DFT results

According to optB88-vdW, LiIn₂AsS₂ (I4̄m2) has an electron effective mass m* of 0.09 mₑ.
According to vdW-DF2, CsCl-type CsBr (Pm3̄m) (-1.6% (110) biaxial strain) has an electron effective mass m* of 0.31 mₑ.